Compound; Case; Functional; Result; experimental value
Sb₄Te₃S₃; 2D sheet; LDA; CBM depth below vacuum 4.61 eV; -
zinc-blende TaC(110) surface; 5.1 Å slab; SevenNet-l3i5 (machine-learned potential); surface energy γ 1.88 J/m²; TaC (phase not stated): mean surface energy 1.29 J/m² (1373 K)